Calculated properties

With r2SCAN+rVV10, we obtain for Zr₁₂O₁₃ (C2, No. 5) (partner: Pt(111), face: (0 0 1)) a DFT (r2SCAN+rVV10) work of adhesion to the platinum (111) surface of 4.19 J m-2 and a wetting ratio W_ad/2γ with Pt(111) (r²SCAN+rVV10) of 0.99.